GaN(0001), with H on three in four of the top Ga atoms, recoil ejection of N from the surface, PKA: N with 4 N–Ga bonds to the surface, depth from topmost atom: 2.31 Å, E_PKA = 11.93 eV, direction: outward normal, cell: 1.05 nm², temperature: 0 K, one trajectory by r²SCAN molecular dynamics -> outward normal displacement of N at t = 4.29 fs 0.54 Å, outward normal displacement of N at t = 8.95 fs 1.07 Å, outward normal displacement of N at t = 13.29 fs 1.51 Å, outward normal displacement of N at t = 20.12 fs 2.07 Å, outward normal displacement of N at t = 27.63 fs 2.55 Å, outward normal displacement of N at t = 37.94 fs 3.03 Å